Calculated properties

compound  functional  remark  thermochemical threshold energy at 0 K [eV]
gas-phase dissociative ionization e⁻ + SnH3(NHMe) → SnH3 + NHMe⁺ (rearranged) + 2 e⁻  CCSD(T)//ωB97X-D3(BJ)  not checked against measurements  8.82